Calculated properties

* Be4Zn3CdSe8 (P1): GGA-PBEsol highest Γ-point phonon frequency of the simulation cell 521.9 1/cm, alloy formation enthalpy from the Pna21 parent compounds BeZnSe₂ and BeCdSe₂ 5.578 meV per atom, harmonic mean of the directional hole effective masses 0.375 m₀
* RbCa₂O₆I (R3̄, No. 148): r2SCAN+D4 highest Γ-point phonon frequency of the simulation cell 740.4 1/cm
* ordered AlPSe₀.₅S₂.₅ (Cm, No. 8): rVV10 highest Γ-point phonon frequency of the simulation cell 484.9 1/cm, alloy formation enthalpy from the C2/m parent compounds AlPSe₃ and AlPS₃ 16.63 meV per atom
* calcium zirconium nitride CaZrN₂ (R3̄m, No. 166): r²SCAN highest Γ-point phonon frequency of the simulation cell 615.2 1/cm
* Hg₆S₂Te₃Se (P1, No. 1): r²SCAN highest Γ-point phonon frequency of the simulation cell 243.6 1/cm, alloy formation enthalpy from the Cc parent compounds Hg₃SSe₂ and Hg₃STe₂ 3.042 meV per atom
* ordered PbSnSeS₀.₅Te₀.₅ (Cm, No. 8): GGA-PBEsol highest Γ-point phonon frequency of the simulation cell 165.7 1/cm, alloy formation enthalpy from the Cm parent compounds Pb₂Sn₂S₃Te and Pb₂Sn₂Se₃Te 1.835 meV per atom
* Rb₂ZrClI₃Br₂ (Cm, No. 8): r²SCAN highest Γ-point phonon frequency of the simulation cell 298.5 1/cm
* Au2SnGeAs2 (P1): GGA-PBEsol highest Γ-point phonon frequency of the simulation cell 243.7 1/cm, alloy formation enthalpy from the C2 parent compounds AuSnAs and AuGeAs 11.15 meV per atom
* ordered Sr₀.₅Ca₀.₅As (P6̄m2, No. 187): BEEF-vdW highest Γ-point phonon frequency of the simulation cell 211.8 1/cm
* Ga4Al2Sb5As (C222): PET-MAD-S 1.6 (machine-learned potential) highest Γ-point phonon frequency of the simulation cell 267.1 1/cm
* ordered Mo₀.₂₅W₀.₇₅O₃ (P1, No. 1): HISS highest Γ-point phonon frequency of the simulation cell 1142 1/cm, alloy formation enthalpy from the P21/c parent compounds WO₃ and MoO₃ 3.712 meV per atom
* Cd3Te2Se (Cm): GGA-PBEsol highest Γ-point phonon frequency of the simulation cell 176.2 1/cm, alloy formation enthalpy from the R3m parent compounds CdSe and CdTe 12.11 meV per atom
* Al-Pb compound AlPb₃ (Pm3̄m, No. 221): GGA-PBEsol highest Γ-point phonon frequency of the simulation cell 102.6 1/cm, ΔE_mix vs. Fm3̄m Pb and Fm3̄m Al 176.6 meV per atom
* copper aluminum gallium sulfide Cu₃AlGa₂S₆ (C2/m, No. 12): LDA highest Γ-point phonon frequency of the simulation cell 461.1 1/cm
* ordered Ba₀.₅Sr₀.₅F (C2/m, No. 12): BLYP highest Γ-point phonon frequency of the simulation cell 288.0 1/cm
* pyrite-type TiO₂ (Pa3̄, No. 205): PET-MAD-S 1.6 (machine-learned potential) highest Γ-point phonon frequency of the simulation cell 683.7 1/cm
* Na₂GeBr₃Cl (Amm2, No. 38): HSE highest Γ-point phonon frequency of the simulation cell 198.7 1/cm
* lutetium scandium boride LuSc₃B₈ (P6/mmm, No. 191): HISS (remark: doubtful) highest Γ-point phonon frequency of the simulation cell 849.3 1/cm
* ordered Mg₀.₅Hg₀.₅Se (P4̄m2, No. 115): GGA-PBEsol highest Γ-point phonon frequency of the simulation cell 281.4 1/cm, alloy formation enthalpy from the F4̄3m parent compounds MgSe and HgSe 12.91 meV per atom
* CaMg₃H₄N₄ (P2, No. 3): HSE highest Γ-point phonon frequency of the simulation cell 3321 1/cm
* MgAlBF₈ (Cm, No. 8): rVV10 highest Γ-point phonon frequency of the simulation cell 1104 1/cm, alloy formation enthalpy from the C2/m parent compounds MgB₂F₈ and MgAl₂F₈ 9.836 meV per atom
* CaBi₂S₃O (Cm, No. 8): r²SCAN highest Γ-point phonon frequency of the simulation cell 401.3 1/cm, alloy formation enthalpy from the C2/m parent compounds CaBi₂O₄ and CaBi₂S₄ 69.39 meV per atom
* ordered Ba₂Sb₀.₇₅P₀.₂₅ (Amm2, No. 38): GGA-PBEsol highest Γ-point phonon frequency of the simulation cell 162.0 1/cm
* PtCu3 (Pm-3m): EAM (force field) highest Γ-point phonon frequency of the simulation cell 280.2 1/cm